Simulation summary

[r2SCAN ΔSCF] InGaZnO₄ (amorphous, low density, 5.24 g/cm³), O atom (neighbours Zn at 2.08 Å (which has 4 O), In at 2.16 Å (5 O), In at 2.17 Å (3 O), In at 2.28 Å (6 O); 3.81 Å from the defect) at an O vacancy holding one H (charge -1; as H on metal; the missing O was bonded to 2 In, 1 Ga and 1 Zn; nearest metals Zn at 1.8 Å, Ga at 1.9 Å, In at 2.0 Å, In at 2.6 Å and In at 3.8 Å) (remark: not checked against measurements; a learned potential made the glass; it may ionize in a larger cell; metals trap two of the electrons, and in HSE06 such forms are almost never as stable as charge +1; without the cell's charged background, about 0.2 eV higher per unit of positive charge): core-electron binding energy shift ΔCEBE of O 1s from the O mean in the defect-free film = -0.85 eV